HISS run on bixbyite In2O3 (space group #206), H at an interstitial site complexed with substitutional C on the O site, spin magnetic moments of 1 and 0 μB in charge states 0 and -1, respectively (remark: one charge is never the lowest (negative U); the host also self-traps holes; such values missed their lab check) finished: vertical emission energy if radiative (hole capture at charge -1) = 1.82 eV
HISS run on β-Ga2O3 (space group C2/m), Ca on Ga's site next to a vacancy of Ga, on the Ga site with 4 O neighbours at a mean 1.84 Å and the Ga site with 6 O neighbours at a mean 2.00 Å, net spin 1 μB at charge -1 and 0 μB at charge -2 (remark: one charge is never the lowest (negative U); the host also self-traps holes; such values missed their lab check) finished: vertical emission energy if radiative (hole capture at charge -2) = 1.27 eV, vertical photoionization energy (hole release from charge -1) = 4.95 eV
r²SCAN run on wurtzite AlN, substitutional Pt on the Al site, spin magnetic moments of 3 and 2 μB in charge states 0 and -1, respectively (remark: such energies were too low in their lab check) finished: vertical emission energy if radiative (electron capture at charge 0) = 1.93 eV, vertical photoionization energy (electron release from charge -1) = 3.17 eV, vertical emission energy if radiative (hole capture at charge -1) = 1.73 eV, vertical photoionization energy (hole release from charge 0) = 2.98 eV
HSE06 run on monoclinic HfO2, vacancy on the O sublattice complexed with substitutional N on the O site, 4-fold Hf-coordinated O site (mean distance 2.20 Å) and 3-fold Hf-coordinated O site (mean distance 2.08 Å), total magnetic moment 1 μB for q = 0 and 0 μB for q = -1, metastable configuration for q = -1 (remark: the host also self-traps holes; such energies were too low in their lab check) finished: vertical emission energy if radiative (hole capture at charge -1) = 3.48 eV, vertical photoionization energy (hole release from charge 0) = 5.48 eV
HSE06 run on sphalerite-type CdTe, substitutional Tc on the Cd site, spin magnetic moments of 4 and 5 μB in charge states +1 and 0, respectively (remark: the spin is unsure; such energies were too low in their lab check) finished: vertical emission energy if radiative (electron capture at charge +1) = 1.00 eV, vertical photoionization energy (hole release from charge +1) = 0.51 eV
HSE06 run on zincblende GaAs (space group #216), vacancy on the Ga sublattice complexed with substitutional Be on the Ga site, total magnetization (μB): 3 for q = -1, 2 for q = -2, metastable minimum for q = -1 (remark: the spin is unsure; the pair isn't bound at some charges; such energies were too low in their lab check) finished: vertical emission energy if radiative (electron capture at charge -1) = 0.79 eV, vertical photoionization energy (electron release from charge -2) = 1.14 eV, vertical emission energy if radiative (hole capture at charge -2) = 0.21 eV, vertical photoionization energy (hole release from charge -1) = 0.55 eV
DD-r²SCAN run on m-ZrO2, substitutional Ag on the Zr site, spin magnetic moments of 1 and 0 μB in charge states 0 and -1, respectively (remark: one charge is never the lowest (negative U); the same atoms are lower as another defect; the host also self-traps holes; such values missed their lab check) finished: vertical emission energy if radiative (hole capture at charge -1) = 0.19 eV, vertical photoionization energy (hole release from charge 0) = 2.99 eV
DD-r²SCAN run on 4H-SiC, vacancy on the Si sublattice complexed with substitutional Al on the Si site, one Si(h) and one Si(k) site, total magnetic moment 1 μB in charge state 0 and 2 μB in charge state -1, metastable configuration for charge 0 (remark: the same atoms are lower as another defect; may be a broken-symmetry spin state; the spin is unsure; the pair isn't bound at some charges; such values missed their lab check) finished: vertical emission energy if radiative (electron capture at charge 0) = 2.55 eV, vertical photoionization energy (electron release from charge -1) = 3.13 eV, vertical emission energy if radiative (hole capture at charge -1) = 0.37 eV, vertical photoionization energy (hole release from charge 0) = 0.95 eV
DD-r²SCAN run on beta-Si3N4, antisite Si on the N sublattice complexed with substitutional Mg on the Si site, 3-fold Si-coordinated N site, mean distance 1.73 Å, total magnetic moment 0 μB for q = +1 and 1 μB for q = 0 (remark: such values missed their lab check) finished: vertical emission energy if radiative (electron capture at charge +1) = 2.43 eV, vertical photoionization energy (electron release from charge 0) = 4.45 eV, vertical emission energy if radiative (hole capture at charge 0) = 2.50 eV, vertical photoionization energy (hole release from charge +1) = 4.52 eV
HISS run on hexagonal La2O3, substitutional Sb on the La site, total magnetization (μB): 0 for q = +2, 1 for q = +1, metastable minimum for q = +1 (remark: one charge is never the lowest (negative U); such values missed their lab check) finished: vertical emission energy if radiative (electron capture at charge +2) = 0.14 eV, vertical photoionization energy (electron release from charge +1) = 4.65 eV
r²SCAN run on wurtzite GaN (space group #186), substitutional In on the Ga site complexed with substitutional Fe on the Ga site, spin magnetic moments of 4 and 5 μB in charge states +1 and 0, respectively (remark: such energies were too low in their lab check) finished: vertical emission energy if radiative (electron capture at charge +1) = 1.88 eV, vertical photoionization energy (hole release from charge +1) = 0.48 eV
HSE06 run on diamond cubic Si (space group Fd-3m), B on Si's site next to Pt on Si's site, net spin 0 μB at charge +1 and 1 μB at charge 0 (remark: such energies were too low in their lab check) finished: vertical emission energy if radiative (electron capture at charge +1) = 0.78 eV, vertical photoionization energy (electron release from charge 0) = 0.94 eV, vertical emission energy if radiative (hole capture at charge 0) = 0.20 eV, vertical photoionization energy (hole release from charge +1) = 0.36 eV
DD-r²SCAN run on rutile SnO2 (space group P42/mnm), Tc on Sn's site, net spin 1 μB at charge +2 and 2 μB at charge +1 (remark: such values missed their lab check) finished: vertical emission energy if radiative (electron capture at charge +2) = 2.04 eV, vertical photoionization energy (electron release from charge +1) = 3.70 eV, vertical emission energy if radiative (hole capture at charge +1) = 0.29 eV, vertical photoionization energy (hole release from charge +2) = 1.94 eV
DD-r²SCAN run on HfZrO4 (space group #7), substitutional N on the O site, on the O sublattice with 2 Hf and 2 Zr neighbours, average bond length 2.19 Å, total magnetization 1 μB for q = +4 and 0 μB for q = +3 (remark: it has rearranged away from the named sites; one charge is never the lowest (negative U); the host also self-traps holes; such values missed their lab check) finished: vertical emission energy if radiative (hole capture at charge +3) = 0.06 eV, vertical photoionization energy (hole release from charge +4) = 3.01 eV
DD-r²SCAN run on α-Al2O3, substitutional Te on the O site, spin magnetic moments of 0 and 1 μB in charge states +4 and +3, respectively (remark: it has rearranged away from the named sites; one charge is never the lowest (negative U); an unsure charge correction; such values missed their lab check) finished: vertical emission energy if radiative (electron capture at charge +4) = 4.03 eV, vertical photoionization energy (electron release from charge +3) = 7.39 eV, vertical emission energy if radiative (hole capture at charge +3) = 2.76 eV, vertical photoionization energy (hole release from charge +4) = 6.12 eV
r²SCAN run on cubic Y2O3, substitutional N on the O site, total magnetization (μB): 1 for q = +4, 2 for q = +3, metastable minimum for q = +3 (remark: it has rearranged away from the named sites; one charge is never the lowest (negative U); a lower electronic state was found; the host also self-traps holes; such energies were too low in their lab check) finished: vertical emission energy if radiative (hole capture at charge +3) = 1.09 eV, vertical photoionization energy (hole release from charge +4) = 3.10 eV
DD-r²SCAN run on quartz (SiO2) (space group #154), Cu at an interstitial site complexed with substitutional C on the O site, total magnetization (μB): 1 for q = 0, 0 for q = -1, metastable minimum for q = -1 (remark: such values missed their lab check) finished: vertical emission energy if radiative (electron capture at charge 0) = 2.07 eV, vertical photoionization energy (electron release from charge -1) = 4.20 eV, vertical emission energy if radiative (hole capture at charge -1) = 6.38 eV, vertical photoionization energy (hole release from charge 0) = 8.51 eV
r²SCAN run on argutite (GeO2), substitutional N on the O site, total magnetization (μB): 0 for q = +5, 1 for q = +4, metastable minimum for q = +5 (remark: it has rearranged away from the named sites; the same atoms are lower as another defect; an unsure charge correction; one charge would lose its carrier to a band; such energies were too low in their lab check) finished: vertical emission energy if radiative (electron capture at charge +5) = 1.81 eV, vertical photoionization energy (hole release from charge +5) = 0.69 eV
HSE06 run on rocksalt MgO, substitutional N on the O site, spin magnetic moments of 1 and 0 μB in charge states +4 and +3, respectively (remark: it has rearranged away from the named sites; an unsure charge correction; such energies were too low in their lab check) finished: vertical emission energy if radiative (electron capture at charge +4) = 4.65 eV, vertical photoionization energy (hole release from charge +4) = 1.89 eV
HSE06 run on InGaZnO4 (space group #10), vacancy on the Zn sublattice complexed with substitutional Mg on the Zn site, cation-ordered cell, M = 1 μB at charge +1, M = 0 μB at charge 0 (remark: one charge is never the lowest (negative U); such energies were too low in their lab check) finished: vertical emission energy if radiative (electron capture at charge +1) = 0.16 eV, vertical photoionization energy (electron release from charge 0) = 3.02 eV, vertical photoionization energy (hole release from charge +1) = 2.86 eV
HSE06 run on tetragonal SrTiO3, substitutional Ag on the Ti site, spin magnetic moments of 0 and 1 μB in charge states +1 and 0, respectively (remark: the same atoms are lower as another defect; one charge is never the lowest (negative U); depends on the cell's size; may include a distortion of the host itself; such energies were too low in their lab check) finished: vertical emission energy if radiative (electron capture at charge +1) = 1.26 eV, vertical photoionization energy (hole release from charge +1) = 2.09 eV
HSE06 run on zinc-blende GaP (space group F-43m), Sb on Ga's site, net spin 1 μB at charge +1 and 0 μB at charge 0 (remark: such energies were too low in their lab check) finished: vertical emission energy if radiative (electron capture at charge +1) = 0.62 eV, vertical photoionization energy (electron release from charge 0) = 1.19 eV, vertical emission energy if radiative (hole capture at charge 0) = 1.07 eV, vertical photoionization energy (hole release from charge +1) = 1.64 eV
HSE06 run on HfSiO4 (space group #141), substitutional N on the O site, total magnetization (μB): 2 for q = +3, 1 for q = +2, metastable minimum for q = +2 (remark: one charge is never the lowest (negative U); the same atoms are lower as another defect; the spin is unsure; such energies were too low in their lab check) finished: vertical emission energy if radiative (electron capture at charge +3) = 3.66 eV, vertical photoionization energy (hole release from charge +3) = 3.58 eV
HSE06 run on rutile TiO2 (space group #136), substitutional Mo on the Ti site, spin magnetic moments of 1 and 2 μB in charge states +1 and 0, respectively (remark: depends on the cell's size; the host also self-traps holes; such energies were too low in their lab check) finished: vertical emission energy if radiative (hole capture at charge 0) = 1.63 eV, vertical photoionization energy (hole release from charge +1) = 3.42 eV
HISS run on alpha-Ge, substitutional Ga atom complexed with a substitutional Al atom, spin magnetic moments of 1 and 0 μB in charge states -1 and -2, respectively (remark: the pair isn't bound at some charges; such values missed their lab check) finished: vertical emission energy if radiative (electron capture at charge -1) = 0.44 eV, vertical photoionization energy (hole release from charge -1) = 0.63 eV
r²SCAN run on cubic Sc2O3 (space group Ia-3), vacancy of Sc, on the Sc site with 6 O neighbours at a mean 2.12 Å, net spin 1 μB at charge -2 and 0 μB at charge -3 (remark: one charge is never the lowest (negative U); such energies were too low in their lab check) finished: vertical emission energy if radiative (electron capture at charge -2) = 2.60 eV, vertical photoionization energy (hole release from charge -2) = 1.84 eV
HISS run on cubic BAs (space group #216), antisite As on the B sublattice, spin magnetic moments of 0 and 1 μB in charge states +2 and +1, respectively (remark: such values missed their lab check) finished: vertical emission energy if radiative (electron capture at charge +2) = 0.93 eV, vertical photoionization energy (electron release from charge +1) = 1.10 eV, vertical emission energy if radiative (hole capture at charge +1) = 1.05 eV, vertical photoionization energy (hole release from charge +2) = 1.22 eV